r2SCAN+rVV10 gives the (010) surface of Sr3NiAu in C2/m (8.2 Å film) a N(E) within ~0.2 eV of E_F of 0.709 states/eV per atom.
HSEsol+SOC gives a film with its surfaces parallel to the (11-20) planes of MgLa2HfO6 (approx. thickness 11 Å, Se instead of the outermost O) an IP of 7.5 eV.
HSE06 predicts that a neutral missing Zn atom (VZn) (13-fold site) in Pt5Zn6 in Immm, no. 71 (33-atom cell, Zn-rich growth conditions) (remark: doubtful: it includes the strain energy of another functional's geometry) has an E_form of 1.9 eV.
HISS predicts that the (111) surface of Ni6In2C in Fm-3m (17.3 Å film) has a N(E) within ~0.2 eV of E_F of 0.391 states/eV per atom.
BEEF-vdW gives a Ge dopant on a Ga site (GeGa) (next to 1 In, 2 S and 1 Se) in a sheet of In3Ga3SSe5 (substituted fraction x = 1/9) (remark: doubtful) a work function Φ of 4.9 eV.
LDA predicts that a neutral missing Na atom (VNa) (site 2 of 2) in Na2MnSnSe4 in I-4, no. 82 (32 atoms per supercell) (remark: doubtful) has a net spin magnetization integrated over the cell of 0.158 μB and a maximum local spin moment of 4.170 μB.
rVV10 predicts that an Al dopant on a Ge site (AlGe) (next to 2 S and 4 Se) in Sn2Ge2SSe7 in Pm, no. 6 (substituted fraction x = 1/4) has a cell length a of 6.666 Å, a unit cell dimension b of 3.826 Å, a lattice parameter c of 11.47 Å, an avg. dopant–NN distance (6 neighbors) of 2.594 Å and a change in average atomic volume of -1.982 %.
HSE06 gives a (10-10) slab of MgLa3Zn4 in R-3m, no. 166 (7.3 Å thick layer) a computed band gap of 0.0 eV.
LDA (VWN) gives the (100) surface of Ti2Te3 in C2/m (18.0 Å film) (remark: doubtful: it includes the strain energy of another functional's geometry) an E_surf of 0.3 J m-2.
vdW-DF-cx gives RbMnVBr6 in P312, no. 149 (remark: doubtful: it includes the strain energy of another functional's geometry) a formation energy from the elements of -1.3 eV atom⁻¹.
PBEsol gives a neutral missing Sb atom (VSb) (8-fold site) in Zr3Pt4Sb4 in I-42m, no. 121 (33-atom simulation cell, with respect to the elemental phases) an E_form of 4.7 eV.
optB88-vdW gives Pt5S5Se3Te2 in P3m1, no. 156 a N(E) within ~0.4 eV of E_F of 0.282 states/eV per atom.
r2SCAN+D3(BJ) predicts that a 2D sheet of Zr2TaS6 in C2/m, no. 12 (1-layer) has an average nearest-neighbour interatomic distance of 2.505 Å, a thickness d from the bottommost to the topmost atom of 2.993 Å, a cell length a of 3.558 Å and a unit cell dimension b of 18.57 Å.
r2SCAN gives a neutral missing La atom (VLa) in LaAgGa6 in P4/mmm, no. 123 (32-atom simulation cell, with respect to the elemental phases) an E_form of 3.8 eV.
HSE06 gives manganese monoboride (MnB) in I4_1/amd, no. 141 a N(E) within ~0.4 eV of E_F of 0.251 states/eV per atom, a spin polarization P close to the Fermi level of -14.40 % and a maximum local spin moment of 2.787 μB.
HISS gives the (10-10) surface of CdSnS2 in P63mc (14.1 Å film) (remark: doubtful: the cells may differ in a second way, such as a distortion that only some of them made, so their differences needn't come from the stated change) an electron affinity χ of 3.5 eV.
PBEsol predicts that a neutral Ag-on-Au antisite (AgAu) in AuAgIn in I4mm, no. 107 (27-atom simulation cell, with respect to the elemental phases) has an E_form of 0.3 eV.
PBEsol predicts that Fe substituting for Sn in BaAg2SnSe3Te in P1 (1 in 4) (remark: doubtful) has an energy of substitution of 1.1 eV.
r2SCAN+SOC gives Sc4RuCu2Ga in R-3m a N(E) within ~0.4 eV of E_F of 0.555 states/eV per atom.
HSE06 gives Sr4PbO6 in R-3c, no. 167 a median energy of optical excitations of 9.403 eV.
PBEsol predicts that a (100) slab of K2SbBr5 in C2, no. 5 (11.8 Å thick layer) has an average nearest-neighbour interatomic distance of 2.835 Å, a film thickness measured between the outermost atomic centers of 9.925 Å and a shortest nearest-neighbor distance of 2.574 Å.
r2SCAN+rVV10 gives MnPtSeS3 in Pm, no. 6 (remark: not the ground state) a theoretical density of 6.023 g cm⁻³, an average nearest-neighbour interatomic distance of 2.379 Å, a cell length a of 5.550 Å, a unit cell dimension b of 3.508 Å, a lattice parameter c of 6.021 Å and a conventional unit-cell parameter β of 90.34 °.
SevenNet-0 (machine-learned potential) gives LuScNiGa in I4/mmm a cell volume per atom of 18 A^3/atom.
HSE06 predicts that a C dopant on a N site (CN) (site 4 of 6) in Sc2In3AlN6 in Pmm2, no. 25 (substituted fraction x = 1/12) (remark: doubtful: the run may have ended in a false, metastable or unconverged electronic or spin state) has an energy of substitution of 4.0 eV.
HSE06 predicts that the (11-20) surface of CsMnInCl6 in P312 (6.5 Å film) has an average nearest-neighbour interatomic distance of 2.503 Å, a film thickness measured between the outermost atomic centers of 6.712 Å and a shortest nearest-neighbor distance of 2.287 Å.
PBEsol gives ScPd in Pm-3m a N(E) within ~0.4 eV of E_F of 0.709 states/eV per atom.
PBEsol gives the (010) surface of FeSb2 in Pnnm (16.1 Å film) a N(E) within ~0.2 eV of E_F of 0.699 states/eV per atom and a maximum local spin moment of 1.710 μB.
HSE06 predicts that a (100) slab of RbO4Br in Pnma, no. 62 (4.7 Å thick layer) has an average nearest-neighbour interatomic distance of 1.839 Å, a film thickness measured between the outermost atomic centers of 4.478 Å and a shortest nearest-neighbor distance of 1.603 Å.
r2SCAN predicts that a (110) slab of ZrIrNiAl in F-43m, no. 216 (6.6 Å thick layer) has a N(E) within ~0.2 eV of E_F of 0.541 states/eV per atom.
PBEsol predicts that Pd9AgSn2 in P4/mmm, no. 123 has a N(E) within ~0.4 eV of E_F of 0.782 states/eV per atom.
optB88-vdW gives a neutral Pt vacancy in Ca3YPt4 in I4/mmm (32-atom cell) (remark: doubtful) a N(E) within ~0.4 eV of E_F of 0.340 states/eV per atom.
PBEsol+SOC gives a (100) slab of TiAgAl2 in I-4m2, no. 119 (5.8 Å thick layer) a work function Φ of 4.1 eV.